With DFT-r2SCAN, we obtain for β-Sn₄Ir a DOS at the Fermi level (SOC included) of 0.34 per eV per atom. Calculations on Al₄RhFe₃ in P4/mmm, No. 123 with DFT-r2SCAN yield a cell volume per atom of 12.7 A^3/atom.